Computed values

According to PBE, Sc4AlN5 (C2/m, monoclinic) (remark: doubtful: it includes the strain energy of another functional's geometry) has a formation energy of -2.0 eV atom⁻¹.
According to optB86b-vdW, Mo2BC (I-4m2) (remark: doubtful: it includes the strain energy of another functional's geometry) has a formation energy of 0.1 eV atom⁻¹.
According to LDA, Mg3ZnO4 (P3m1, trigonal) has a formation energy of -2.7 eV atom⁻¹.
According to r2SCAN, PbCaFeNbO6 (F-43m, cubic) (remark: doubtful: it includes the strain energy of another functional's geometry) has a formation energy of -2.2 eV atom⁻¹.
At the LDA level, Mn6ZnGeC2 (P4/mmm, tetragonal) shows a formation energy of -0.1 eV atom⁻¹.
At the MACE-MPA-0 (machine-learned potential) level, Ge2SeS (Pmc21, orthorhombic) shows a formation energy of -0.2 eV atom⁻¹.
According to PBE+U, SnFe3Mn4O12 (Im-3, cubic) has a formation energy of -1.7 eV atom⁻¹.
According to RPBE, In5PS4Cl2 (Amm2, orthorhombic) (remark: doubtful: it includes the strain energy of another functional's geometry) has a formation energy of -0.4 eV atom⁻¹.